Computed values

DFT (r2SCAN) predicts that the As-for-Si substitution in the near-interface region of SiO2 on polar-oriented 4H-SiC (2.5 Å into the amorphous SiO2 from interface 2, the C face, (000-1), of 4H-SiC against SiO2, at a site bonded to 1 C + 3 O) (remark: one site in one model; shallow levels aren't counted; its depth differs with its charge) has an equilibrium defect charge at E_F − E_V = 0, referenced to the 4H-SiC valence band of 1 e and a stable charge state for E_F at the 4H-SiC conduction band minimum of -1 e.